DFT results

InGa2AlAs4 (P3m1), neutral As vacancy (next to 3 Ga and 1 In), 32-atom cell
functional: DFT (PBEsol)
mean radial shift ⟨Δr⟩ of the defect's first neighbours (negative if inward): -0.273 angstrom
greatest distance moved by any host atom: 1.099 angstrom

NbMoN2 (P3m1), Ta substituting for Nb (site 2 of 2), 1 in 8
functional: r2SCAN meta-GGA
density of electronic states g(E) within roughly 0.4 eV on either side of the Fermi level: 0.299 states/eV per atom

Cd$_{3}$Se$_{2}$Te (10$\bar{1}$0) (P6$_{3}$mc), film thickness 7.6 Å
functional: PET-MAD-S 1.6 (machine-learned potential)
specific surface energy: 0.27 J/m²

MoReSe$_{4}$ (Cm)
functional: PBE+D3(BJ)
lattice parameter a: 12.91 angstrom
length of lattice vector b: 3.228 angstrom
unit-cell parameter c: 5.677 angstrom
crystallographic density D$_{x}$: 8.498 g/cc
⟨d$_{NN}$⟩: 2.510 angstrom
angle β between the conventional lattice vectors a and c: 98.75 deg